Calculated properties

crystal; system; method; remark; min. O-Hf bond distance [angstrom]; longest O–Hf bond [angstrom]; O–Al bond length to the adsorbate [angstrom]
HfO2(001) (monoclinic, clean surface); "surface O atom (bonded to 2 Hf, and to Al of the adsorbate; 0.1 Å above the adsorbate-free surface's top heavy atom; one of 2 alike) beside reacted AlMe2(OiPr) (split into C4H10AlO (on Hf and O) and CH3 (on Hf)), coverage 0.95 per nm²"; r²SCAN+rVV10; "the surface is metastable, as it has a lower form; other products may be lower"; 2.11; 2.19; 1.81